Simulation summary

Calculations on tetragonal Rh<sub>3</sub>Pt (I4/mmm) with PET-OMat-S (machine-learned potential) yield a formation energy per atom of -0.02 eV/atom.

With vdW-DF-C09, we obtain for monoclinic Y<sub>6</sub>Te<sub>2</sub>S (C2/m) (remark: doubtful: it includes the strain energy of another functional's geometry) a formation energy per atom of -1.01 eV/atom.

With PBEsol, we obtain for monoclinic HfSn<sub>3</sub>S<sub>6</sub>Se<sub>2</sub> (C2) a formation energy per atom of -0.64 eV/atom.

With HSE06, we obtain for orthorhombic CdZn<sub>2</sub>STe<sub>2</sub> (C222) a formation energy per atom of -0.49 eV/atom.